Calculated properties

Formula & Case & Functional & Remark & Result \\
\hline
As in place of one Mo atom 2.4 Å below the Si-terminated hexagonal MoSi2(10-11) surface & - & r2SCAN+rVV10 on rescaled rev-vdW-DF2 geometries & the same calculation in rev-vdW-DF2 missed its lab check on pure metals; metastable, as a structure with a displaced host atom lies over 1 eV lower & substitutional incorporation energy (As source: gaseous AsH3 minus 3/2 H2, Mo sink: crystalline Mo) 3.71 eV; impurity segregation energy, E(this site) − E(same site type 4.6 Å deep) -0.88 eV \\
Me-amd adlayer on Ni(111) & 1.32 nm² cell, Me-amd: N,N'-dimethylacetamidinate & rev-vdW-DF2 & - & work function Φ at 3.0 nm⁻² 3.04 eV; average net Bader charge on each adsorbate at 3.0 nm^-2 -0.46 e; work function Φ at 3.8 nm⁻² 2.85 eV; average net Bader charge on each adsorbate at 3.8 nm^-2 -0.48 e \\
HfI4 on O-precovered W(110) (half monolayer, threefold hollows, 2×1 periodicity) & coverage 0.88 per nm², intact & rev-vdW-DF2 & not checked against measurements & adsorption energy, defined as E(adsorbate/surface) − E(surface) − E(free adsorbate) -3.04 eV \\
AlN(10-10) with all Al on-top sites singly occupied by NH2 and all N on-top sites by H & band of the scissor of NH2 bonded to Al (6 modes per cell) at the reacting site before the step N-H* + HfCl4 → N-HfCl3* + HCl, 0.9 nm² cell & GGA-PBEsol & - & harmonic vibrational frequency (intensity-weighted average) 1489 cm-1 \\
one Hf atom on free-standing pristine monolayer 1H-TaS2 & at the transition state for passing through & rev-vdW-DF2 & - & magnitude of z relative to the sheet midplane 0.51 Å; Bader effective charge of Hf, positive for electron loss 1.68 e; Hirshfeld magnetic moment of Hf 0.00 μB; total magnetic moment 0 μB; closest Hf–S distance 2.35 Å; closest Hf–Ta distance 2.82 Å \\
Ru (0001), bare & reaction [C6H6N]* + Ru(PhEt)(Et-chd) → [C6H6N]Ru(PhEt)* + Et-chd (Ru(PhEt)(Et-chd) = (1-ethyl-1,4-cyclohexadiene)(ethylbenzene)ruthenium) at a full inhibitor layer of aniline (bound by aniline → C6H6N* + ½ H2; 1.9 per nm²), 1.57 nm² cell & optB88-vdW//r2SCAN+rVV10 & not checked against measurements; from a constrained structure, not a true saddle; the true top may be higher & transition-state energy relative to the separated reactants 0.32 eV; activation barrier from the adsorbed state 1.57 eV \\
NiAl (CsCl structure) Σ3 (111)[1-10] STGB containing Ni substituted for Al & 7.04 solute atoms per nm² & LAK + Landauer transport & the same calculation in r2SCAN missed its lab check on pure metals' clean boundaries; may not be converged & excess specific resistance relative to the clean boundary 0.592 fΩ m²; areal resistance 1.31 fΩ m²; electron reflection coefficient R (mean) 58.5 %; Landauer–Büttiker conductance per unit area 0.4469 ×10¹⁵ S/m² \\
low-quartz SiO2 (0001) surface covered with geminal silanols at 9.7 OH groups per nm² & etch step (*O)2Si(OH)2 + H2O(g) + NH3(g) → (*O)Si(OH)3 + *OH + NH3(g) (H2O breaking the Si-O back bond, with NH3 as the proton's relay), 1.44 nm² cell & transition-state theory on r2SCAN+rVV10 & this method missed its lab check on barriers; the products lie above the transition state & decadic logarithm of the barrier-crossing rate constant in s⁻¹ from the adsorbed state at 25 °C -8.7; decadic logarithm of the barrier-crossing rate constant in s⁻¹ from the adsorbed state at 250 °C -0.1; decadic logarithm of the barrier-crossing rate constant in s⁻¹ from the adsorbed state at 600 °C 4.4 \\